Calculations on Sr<sub>4</sub>Bi<sub>2</sub>O (I4mm, No. 107) with r2SCAN+rVV10 yield an elastic shear modulus of 27 GPa and an elastic modulus of 65 GPa.